crystal & case & theory & remark & net Cu atom uptake per ALD cycle at 200 °C [atoms/nm²] \\
\hline
thermal ALD of Cu on Cu(111) from Cu(hfac)2, then CH3CH2OH & doses: 10 Pa for 2 s then 100 Pa for 10 s, with 5 s purges, hfac: hexafluoroacetylacetonate & a mean-field microkinetic model on optB88-vdW//rev-vdW-DF2 (worse than guessing on published processes) & this model missed its lab check; the precursor already loosens a ligand as it lands; the model has no sink for the precursor's carbon, so any that stays limits growth; self-limited growth, with solid C favoured; not yet steady & 0.46 \\